When the reaction Ir(CH3C(O)CHC(CH2)O)(acac)* → Ir(acac)* + CH3C(O)CHC(CH2)O* on Al/Ir-terminated IrAl(110) (acac: acetylacetonate) is calculated with rev-vdW-DF2 (remark: this method missed its lab check), the activation barrier from the adsorbed reactant is 0.67 eV. We ran HSE06 hybrid DFT on a defect pair of a substitutional Hf impurity at the La site and a La-site vacancy in hexagonal lanthanum(III) oxide (#164) (energetically preferred configuration in each charge state) (remark: not checked against measurements) and found that its transition level above valence band (-2/-3) is 5.07 eV. We ran LAK on r2SCAN geometries on a Zn atom (neighbours O at 1.93 and 1.97 Å; H at 1.64 Å; nearest metal Zn at 2.78 Å; 1.58 Å from the defect) at an O vacancy holding one H (charge 0; as H on metal; the missing O was bonded to 4 Zn; nearest metals Zn at 1.5 Å, Zn at 1.6 Å, Zn at 1.8 Å, Zn at 2.4 Å and Zn at 3.5 Å) in amorphous gallium zinc oxide with an atomic Ga:Zn ratio of 1:2 (remark: a learned potential made the glass; this form is never the stable one in HSE06) and found that its net s spin on the atom (in its PAW sphere) is -0.007 electrons, its net p spin on the atom (in its PAW sphere) is 0.029 electrons and its net d spin on the atom (in its PAW sphere) is 0.017 electrons. When an O atom (bonded to 2 Ga and 1 Zn; 3.13 Å from the defect) at interstitial H (charge +1; as a hydroxyl; nearest metals Ga at 2.4 Å, Zn at 2.5 Å, Ga at 2.6 Å, Zn at 3.1 Å and Zn at 3.1 Å) in amorphous gallium zinc oxide with an atomic Ga:Zn ratio of 1:1 is calculated with HSE06 on r2SCAN geometries (remark: such values missed their lab check; a learned potential made the glass; includes a lasting rearrangement of the glass), the quadrupole coupling C_Q of ¹⁷O is 5.32 MHz. We ran ωB97X-D3(BJ) on the product complex of the gas-phase ligand exchange WH(CH3)5 + AlH3 → WH2(CH3)4 + AlH2(CH3) (singlet) and found that its Al-C distance (bond that the reaction forms) is 1.95 Å and its Al-C Mayer bond order (bond that the reaction forms) is 1.11. When an O atom (bonded to 4 Zn; 2.98 Å from the defect) at an O vacancy holding one H (charge +1; as H on metal; the missing O was bonded to 4 Zn; nearest metals Zn at 1.8 Å, Zn at 1.9 Å, Zn at 2.6 Å, Zn at 2.7 Å and Zn at 3.1 Å) in amorphous Ga-Zn oxide (Ga:Zn = 1:5) is calculated with LAK on r2SCAN geometries (remark: such values missed their lab check; a learned potential made the glass), the quadrupole coupling C_Q of ¹⁷O is -1.61 MHz. We ran r2SCAN+rVV10 on a free-standing (001) slab of monoclinic (P21/c) Hf0.5Zr0.5O2 with 6 cation layers (Hf and Zr in alternate planes, 2×1 cell, bare, doped with 1 Sr for Hf and 1 O vacancy per 53 Å² cell, dopants in the second cation layer at the face with the lower vacuum level before doping) (remark: not checked against measurements; includes a lasting rearrangement of the host) and found that its mean effective coordination number of Sr is 6.9, its mean bond length of Sr is 2.540 Å, its mean Bader charge of Sr is 1.62 e, its shortest distance from Sr to O vacancy is 4.02 Å and its mean change in the bond vectors far from the dopants is 0.03 Å. We ran r2SCAN meta-GGA on a Zn atom (bonded to 5 O; 3.71 Å from the defect) at an O vacancy (charge +2; the missing O was bonded to 2 In, 1 Ga and 1 Zn; nearest metals Zn at 2.3 Å, Ga at 2.3 Å, In at 2.4 Å, In at 2.4 Å and Zn at 3.7 Å) in a-InGaZnO4 cooled at a rate of 3 × 10¹² K/s (remark: not checked against measurements; a learned potential made the glass; without the cell's charged background, about 0.2 eV higher per unit of positive charge; with the core hole its sign may differ) and found that its initial-state Zn 1s binding-energy shift (relative to its element's mean in the defect-free film) is -0.31 eV and its initial-state Zn 1s binding-energy shift (relative to the same atom without the defect) is 0.23 eV. When an antipolar Pbca ZrO2 (010) slab in vacuum (6 cation layers) (indexing cell 10.1 Å × 5.3 Å × 5.1 Å, O-to-NH substitution density of 2 per 51 Å² per side) is calculated with PBEsol on r2SCAN+rVV10 geometries (remark: not checked against measurements; the bare film is only metastable), the energy change from the bare film (per O replaced by NH, taking up NH3 and giving off H2O, negative if favorable) is 0.833 eV. We ran ωB97M-V/SMD//B3LYP-D4 with no outer waters on aqueous-phase [Hf(C6H5O)(OH)3(H2O)2] (distorted octahedral, singlet, ligand bound by 1 phenolic O; ligand, in any protonation state: phenolate) and found that its HOMO energy is -8.384 eV, its LUMO energy (may be a diffuse state) is 0.668 eV, its continuum solvation energy is -183.0 kJ/mol and its dipole moment is 14.00 D. When the band of the bend of NH bonded to two Si (mixed with the antisymmetric Si-N stretch of NH bonded to two Si; the higher in wavenumber of 2 such; 2 modes per cell) at the reacting site after the step N-H* + HfCl4 → N-HfCl3* + HCl on β-Si3N4(0001) with 6.0 NH2/nm² and 6.0 NH/nm² (in-plane cell area of 1.5 nm²) is calculated with r2SCAN+rVV10 (remark: not checked against measurements; the product may have lower forms), the infrared intensity (per cell, field normal to the surface) is 18 km/mol. When the reaction N2H4* → NH2NH* + H* on Ru(0001) precovered with 1.3 dmbd per nm² (1.59 nm² cell, dmbd: 2,3-dimethylbutadiene) is calculated with r2SCAN+rVV10//rev-vdW-DF2 (remark: the same calculation in rev-vdW-DF2 missed its lab check on clean surfaces' barriers; any barrier to entering the layer is left out), the energy of the transition state relative to the gas-phase reactant is -0.69 eV.